Simulation summary

Formula & Space group & Theory & Heat of formation [eV per atom] \\
\hline
hexagonal Sc$_{2}$InN & P6$_{3}$/mmc & DFT-PBEsol & -1.29 \\
orthorhombic Zr$_{2}$Ti$_{2}$N$_{3}$ & Cmmm & DFT (r2SCAN) & -1.75 \\